Computed values

We ran PBEsol on the (110) surface of Fe3Sn (Fm-3m) (6.3 Å film) and found that its surface formation energy is 1.8 J/m². When Mg3Zn3S5Se (P3m1) is calculated with HSE03, the calculated largest energy gap near the Fermi level is 2.625 eV and the calculated electronic gap between occupied and empty levels is 2.625 eV. We ran r2SCAN+D3(BJ) on a two-dimensional crystal of 1T-vanadium ditelluride (1 layer) and found that its electronic DOS in a window of about ±0.2 eV centered on the Fermi energy is 0.610 states/eV per atom, its spin polarization near the Fermi level is 75.30 % and its largest single-site spin moment (m_max) is 1.614 μB. We ran PBEsol on F substituting for O (site 4 of 5) in In2GeSiO7 (Cm) (1 in 21) and found that its a is 6.574 Å, its lattice parameter b is 8.914 Å, its c is 4.860 Å, its mean dopant–nearest-neighbour distance is 1.880 Å and its change in average atomic volume is 1.826 %. When RuAl (R-3m) is calculated with PBEsol, the electronic DOS in a window of about ±0.4 eV centered on the Fermi energy is 0.730 states/eV per atom, the Drude ħω_p (rms average over x, y and z) is 7.791 eV, the free-carrier plasma energy in the ab plane is 7.782 eV, the ħω_p,c is 7.810 eV, the bulk resistivity × MFP, directional mean is 5.638 10⁻¹⁶ Ω m² and the ab-plane ρ × λ is 5.652 10⁻¹⁶ Ω m². We ran PBE on a substitutional aluminum impurity at the silicon site in tetragonal Cu2 Hg1 Se4 Si1 (I-4) (1 in 4) and found that its substitutional energy is -1.0 eV. When the (010) surface of orthorhombic Nb1 O8 Ta1 W2 (Cmm2) (3.5 Å film) is calculated with PBE, the work function Φ is 5.1 eV. When the (010) surface of monoclinic C4 Hf2 W1 Zr1 (C2/m) (6.4 Å film) is calculated with r²SCAN (remark: doubtful: it includes the strain energy of another functional's geometry), the surface formation energy is 3.2 J/m². When a substitutional hafnium impurity at the zirconium site (site 3 of 3) in rhombohedral C5 Ti1 W1 Zr3 (R3m) (11.1% Hf) is calculated with r²SCAN (remark: doubtful: the cells may differ in a second way, such as a distortion that only some of them made, so their differences needn't come from the stated change), the electronic DOS in a window of about ±0.4 eV centered on the Fermi energy is 0.202 states/eV per atom. When a two-dimensional crystal of orthorhombic Nb1 S4 W1 (Pmma) (2 layers) is calculated with PBEsol, the calculated E_gap is 0.0 eV. We ran PBEsol on F substituting for O (next to 2 Li and 1 Ta) in LiTaO3 (Cmcm) (8.33% F) and found that its a is 6.451 Å, its lattice parameter b is 7.868 Å, its c is 5.599 Å, its average distance from the impurity site to the 3 nearest atoms is 2.185 Å and its change in average atomic volume is 1.672 %. When Al substituting for Rh (site 1 of 2) in Rh3IrO8 (C2/m) (1 in 6) is calculated with PET-OMAD-S (machine-learned potential), the substitutional energy is -4.9 eV. We ran PBEsol on the neutral aluminum vacancy (next to 3 As and 1 P) in trigonal Al3 As2 P1 (P3m1) (24-atom cell) and found that its mean outward relaxation of the nearest neighbours around the defect is -0.158 Å and its max. displacement of host atoms is 0.170 Å. When orthorhombic O8 Re2 Ta1 V1 (Cmmm) is calculated with LDA, the electronic DOS in a window of about ±0.4 eV centered on the Fermi energy is 0.444 states/eV per atom, the spin polarization near the Fermi level is 10.16 % and the largest single-site spin moment (m_max) is 0.837 μB. When cubic Na1 Sn3 (Pm-3m) is calculated with LDA, the electronic DOS in a window of about ±0.4 eV centered on the Fermi energy is 0.457 states/eV per atom. When the (110) surface of stishovite (SiO2) (P42/mnm) (5.9 Å film) is calculated with PBEsol, the ionization potential is 8.1 eV. Experimentally, SiO2 (amorphous) has an ionisation energy of 9.4 eV. When a neutral zinc-on-tellurium antisite defect (site 1 of 2) in hexagonal ZnTe (zinc telluride) (P63mc) (32-atom cell, Te-rich) is calculated with r²SCAN (remark: doubtful: it includes the strain energy of another functional's geometry), the energy of formation is 4.7 eV. When Na2SeO4 (Fddd) is calculated with PBE (remark: doubtful), the hole effective mass mh* harmonically averaged over directions is 3.752 m_e. When rhombohedral Ca3 Mg1 Te8 (R-3) is calculated with PBEsol, the hole effective mass mh* harmonically averaged over directions is 0.782 m_e and the mixing enthalpy with respect to Pa-3 MgTe2 and Pa-3 CaTe2 is 1.722 meV/atom. We ran PBE on a neutral N vacancy (next to 3 Al and 1 Ga) in GaAlN2 (P3m1) (36-atom cell) and found that its total spin magnetic moment of the cell is 1 μB and its largest single-site spin moment (m_max) is 0.064 μB. We ran PBE on a two-dimensional crystal of Hf2 S3 Se5 Zr2 and found that its mean nearest-neighbour distance is 2.609 Å, its vertical distance between the top and bottom atoms is 3.217 Å, its a is 7.478 Å, its lattice parameter b is 12.95 Å, its average distance between Se and its 3 nearest neighbours is 2.694 Å and its average distance between S and its 3 nearest neighbours is 2.566 Å. When tetragonal Hf1 N2 Zr1 (P4/mmm) is calculated with PBEsol (remark: without LO-TO splitting), the highest-frequency Γ mode without LO–TO splitting is 526 cm-1. When the neutral zinc vacancy in tetragonal Cd1 Te2 Zn1 (P-4m2) (32-atom cell, from the pure elements) is calculated with SevenNet-0+D3(BJ) (machine-learned potential), the energy of formation is 1.3 eV. We ran PBE on cubic Cd3 Mg1 S4 (P-43m) and found that its a is 5.870 Å.